DFT results

junction between In0.625Ga0.375As0.5P0.5 and In0.75Al0.25As0.8125P0.1875, strained to InP (001)
functional: HSE06 + SOC
conduction-band offset (In0.75Al0.25As0.8125P0.1875 minus In0.625Ga0.375As0.5P0.5): 0.0780 eV
valence-band offset (In0.625Ga0.375As0.5P0.5 minus In0.75Al0.25As0.8125P0.1875): 3.95e-05 eV
computed bandgap of In0.625Ga0.375As0.5P0.5: 0.980 eV
computed bandgap of In0.75Al0.25As0.8125P0.1875: 1.06 eV

In0.75Al0.25As0.75Sb0.25/Al0.75Ga0.25As0.25Sb0.75 on GaSb(001)
functional: HSE06 + SOC
conduction-band offset (Al0.75Ga0.25As0.25Sb0.75 minus In0.75Al0.25As0.75Sb0.25): 0.874 eV
valence-band offset (In0.75Al0.25As0.75Sb0.25 minus Al0.75Ga0.25As0.25Sb0.75): -0.0914 eV
computed bandgap of In0.75Al0.25As0.75Sb0.25: 0.531 eV
computed bandgap of Al0.75Ga0.25As0.25Sb0.75: 1.31 eV

junction between β-Al0.25In0.25Ga1.5O3 and β-Al0.25Ga1.75O3, strained to β-Al0.25In0.25Ga1.5O3 (001)
functional: a dielectric-dependent hybrid + SOC
conduction-band offset (β-Al0.25Ga1.75O3 minus β-Al0.25In0.25Ga1.5O3): 0.156 eV
computed bandgap of β-Al0.25In0.25Ga1.5O3: 4.93 eV
computed bandgap of β-Al0.25Ga1.75O3: 5.05 eV

junction between Hg0.1875Zn0.6875Cd0.125Te and InAs0.25P0.4375Sb0.3125, strained to CdSe0.75Te0.25 (110)
functional: HSE06 + SOC
remark: this method failed a lab check: barrier for electrons
conduction-band offset (InAs0.25P0.4375Sb0.3125 minus Hg0.1875Zn0.6875Cd0.125Te): -0.924 eV

junction between Si0.84375Ge0.15625 and Ge, strained to Si (001)
functional: HSE06 + SOC
conduction-band offset (Ge minus Si0.84375Ge0.15625): 0.349 eV
valence-band offset (Si0.84375Ge0.15625 minus Ge): -0.895 eV
computed bandgap of Si0.84375Ge0.15625: 1.00 eV
computed bandgap of Ge: 0.455 eV

junction between Al0.4375Ga0.5625As and Al0.75Ga0.25As0.875P0.125, strained to GaAs (110)
functional: HSE06 + SOC
conduction-band offset (Al0.75Ga0.25As0.875P0.125 minus Al0.4375Ga0.5625As): -0.178 eV
valence-band offset (Al0.4375Ga0.5625As minus Al0.75Ga0.25As0.875P0.125): 0.232 eV
computed bandgap of Al0.4375Ga0.5625As: 1.92 eV
computed bandgap of Al0.75Ga0.25As0.875P0.125: 1.98 eV

junction between Si0.09375Ge0.90625 and Hg0.375Zn0.625S, strained to Ge (110)
functional: HSE06 + SOC
remark: this method failed a lab check: barrier for electrons
conduction-band offset (Hg0.375Zn0.625S minus Si0.09375Ge0.90625): -0.462 eV

junction between Zn0.4375Mg0.5625S0.625Te0.375 and MgS0.625Te0.375, strained to Zn0.4375Mg0.5625S0.625Te0.375 (001)
functional: HSE06 + SOC
conduction-band offset (MgS0.625Te0.375 minus Zn0.4375Mg0.5625S0.625Te0.375): 0.219 eV
valence-band offset (Zn0.4375Mg0.5625S0.625Te0.375 minus MgS0.625Te0.375): -0.0442 eV
computed bandgap of Zn0.4375Mg0.5625S0.625Te0.375: 2.46 eV
computed bandgap of MgS0.625Te0.375: 2.64 eV

junction between Hg0.3125Cd0.6875S0.875Se0.125 and Zn0.4375Cd0.5625S0.6875Te0.3125, strained to InP (001)
functional: HSE06 + SOC
conduction-band offset (Zn0.4375Cd0.5625S0.6875Te0.3125 minus Hg0.3125Cd0.6875S0.875Se0.125): 0.732 eV
computed bandgap of Hg0.3125Cd0.6875S0.875Se0.125: 1.34 eV

junction between SrSnO3 and LaScO3, strained to LaScO3 (001)
functional: a dielectric-dependent hybrid + SOC
remark: this method failed a lab check: barrier for electrons
conduction-band offset (LaScO3 minus SrSnO3): 2.50 eV

AlAs0.3125P0.6875/In0.1875Al0.8125P on GaP(001)
functional: HSE06 + SOC
conduction-band offset (In0.1875Al0.8125P minus AlAs0.3125P0.6875): 0.0495 eV
valence-band offset (AlAs0.3125P0.6875 minus In0.1875Al0.8125P): 0.0803 eV
computed bandgap of AlAs0.3125P0.6875: 1.94 eV
computed bandgap of In0.1875Al0.8125P: 2.07 eV

Ge/Si0.34375Ge0.65625 on Ge(001)
functional: HSE06 + SOC
conduction-band offset (Si0.34375Ge0.65625 minus Ge): -0.179 eV
valence-band offset (Ge minus Si0.34375Ge0.65625): 0.200 eV
computed bandgap of Ge: 0.716 eV
computed bandgap of Si0.34375Ge0.65625: 0.737 eV